Q³ α-cristobalite SiO₂(101) surface (4.9 SiOH nm⁻²), band of the Si-O stretch of OH bonded to Si (mixed with the motion of the slab's own bonds; bend of OH bonded to Si; the higher in wavenumber of 2 such; 3 modes per cell) at the reacting site before the step O-SiMe3* + [AlMe2(OiPr)]2 → O-Al2Me3(OiPr)2* + SiMe4 (earlier: SiMe3(NMe2) binds at O-H and loses NMe2 as HNMe2), supercell cross-section 1.6 nm²; rev-vdW-DF2; ⟨d⟩ of the stretching bonds: 1.640 Å